HSE06+D3 run on CdZnTe2 (space group I-42d) finished: ΔE_f = -0.5 eV atom⁻¹
r²SCAN+rVV10 run on Cd2Pa2O7 (space group Fd-3m) finished: ρ_calc = 7.89 g/cm3, formation energy with respect to competing phases = 232 meV atom⁻¹, atomization energy per atom = 6.07 eV atom⁻¹
DFT-r2SCAN run on Li2Si2O5 (lithium disilicate) (space group Pbcn) finished: bulk modulus = 76 GPa
r²SCAN+rVV10, against HSE06's band edges run on HfW3Cl10 (space group C2/m), S replacing Cl finished: donor level below the CBM = 3.67 eV, E_A − E_V = 1.48 eV, deepest defect level measured from the nearest band edge = 1.48 eV, acceptor-related photoluminescence band maximum ħω_max = 2.08 eV, classical barrier for nonradiative carrier capture = 2.27 eV
DFT-r2SCAN run on HoPd2Si (space group Pnma) finished: average volume per atom = 17 Å³ per atom
r²SCAN+rVV10 run on PbSbTeSeI (space group R-3m) finished: bulk modulus = 27 GPa
r²SCAN+rVV10 run on ScIn2W2N4 (space group R-3m) finished: Wulff-averaged surface energy = 1.04 J m⁻², fraction of the Wulff shape covered by the predominant {hkl} family = 55 %, flatness of the equilibrium crystal shape = 2.77, elongation of the crystal's equilibrium form = 1, Wulff crystal sphericity = 0.76, ΔE_f (5 nm particle) = -0.707 eV atom⁻¹
r²SCANh run on Cs3AgCu2Te2S (space group Cmcm) finished: computed lowest direct bandgap = 2.58 eV, ρ_calc = 4.18 g/cm3, formation energy with respect to competing phases = 34 meV atom⁻¹
the study of doping limits (r²SCAN, against HSE06's band edges) run on zinc-blende beryllium selenide finished: n-type doping limit below the conduction band minimum = 0.38 eV, lowest Fermi level attainable by p-type doping, referenced to the VBM = -0.71 eV
DFT-HSE06 run on PtSb2(PO4)2(P2O7)2 (space group R-3) finished: computed E_g = 2.5 eV
DFT-r2SCAN run on Li2Mg2SiTeS4 (space group Imm2) finished: ρ_calc = 2.55 g/cm3, formation energy with respect to competing phases = 57 meV atom⁻¹, atomization energy per atom = 3.76 eV atom⁻¹
DFT-r2SCAN run on Lu3Y3NiCuGe4 (space group P2/c) finished: bulk modulus = 85 GPa
r²SCAN+rVV10 run on Na2Er2Hg3 (space group I4/mmm) finished: bulk modulus = 23 GPa
DFT-r2SCAN run on Rh2ZnGe(2 1 0) (space group Fm-3m) finished: specific surface energy = 1.5 J m⁻²
DFT-r2SCAN run on Cu2Ti3O7 (space group P21/c) finished: ΔE_f = -2.6 eV atom⁻¹
DFT-HSE06 run on Cs2Li2SeS (space group Pmma) finished: computed E_g = 3.5 eV
DFT-r2SCAN run on BaRuO4 (space group Pnma) finished: average volume per atom = 17 Å³ per atom
QSGW with the vertex run on Ag2MgGeO4 (space group C2/m) finished: quasiparticle band gap from QSGW including vertex corrections = 2.68 eV, smallest direct gap in vertex-corrected quasiparticle self-consistent GW = 3.06 eV
DFT-r2SCAN run on CaIn2I4 (space group Pnma) finished: ΔE_f = -1.1 eV atom⁻¹
DFT-HSE06 run on NaF2 (space group Pnnm) finished: average volume per atom = 14 Å³ per atom
G0W0 with the Wannier-Mott model (from r²SCAN) run on SrPbSeS (space group P4/mmm) (remark: with the binding by the Wannier-Mott model) finished: computed G0W0+BSE optical gap = 1.56 eV, lowest zero-momentum exciton energy E_X (G0W0/BSE) = 1.56 eV
DFT-r2SCAN run on La4AlN3 (space group P4mm) finished: bulk modulus = 90 GPa
r²SCAN, against HSE06's band edges run on La2SiO5 (lanthanum oxyorthosilicate) (space group P21/c), interstitial Cu finished: donor level below the CBM = 1.69 eV, deepest defect level measured from the nearest band edge = 1.69 eV, E_A − E_V = 4.55 eV
DFT-HSE06 run on MgSe (magnesium selenide) (space group Cmcm) finished: computed E_g = 2.7 eV; vs experimental value: MgSe (zinc blende, F-43m): band gap 4.05 eV (300 K)
r²SCAN+rVV10 run on natisite-type Li2TiGeO5 finished: average volume per atom = 11 Å³ per atom
DFT-r2SCAN run on Mg2Ni3Cu(10-11) (space group R-3m), no spin finished: specific surface energy = 1.7 J m⁻²
DFT-HSE06 run on alacranite (As8S9) (space group P2/c) finished: computed lowest direct bandgap = 2.40 eV
DFT-r2SCAN run on Ca2Hf3C3O2 (space group I4/mmm) finished: magnetic moment per atom = 0.0 μB/atom
DFT-HSE06 run on InN (indium nitride) (space group Pnnm) finished: computed E_g = 0.7 eV; vs experimental value: InN (P63mc): band gap 0.67 eV
DFT-HSE06 run on ZnBeS2 (space group P41212) finished: computed lowest direct bandgap = 4.60 eV, ρ_calc = 3.25 g/cm3, formation energy with respect to competing phases = 67 meV atom⁻¹
a learned potential (on structures that it relaxed and DFT didn't) run on Ba4Cu3O6(SeO3) (space group R3m), ion: O, by: vacancy, directions: 3 finished: ML-potential V_O diffusion barrier E_mig for transport in all three directions = 0.23 eV
DFT-r2SCAN run on Y4NiS3(1 1 1) (space group P2/c), no spin finished: specific surface energy = 1.0 J m⁻²